step in which adsorbed CHCHCCHCH and adsorbed O react to give adsorbed CHCHCCHC and adsorbed OH on Ir(100) | rev-vdW-DF2 (remark: not checked against measurements) | reaction energy (each species adsorbed separately) 0.41 eV
amorphous HfO2 with 6.7 OH/nm², band of the bend of OH bonded to two Hf (the 3rd highest in wavenumber of 6 such; one mode per cell) at the reacting site before the step O-H* + O-HfCl3* → (O)2HfCl2* + HCl (earlier: HfCl4 binds at O-H and loses Cl as HCl), 1.2 nm² surface cell | r²SCAN+rVV10 (remark: such values missed their lab check in r2SCAN+rVV10; one small patch, and a learned potential made the glass) | harmonic wavenumber 882 cm-1 | harmonic wavenumber with D in place of H 681 cm-1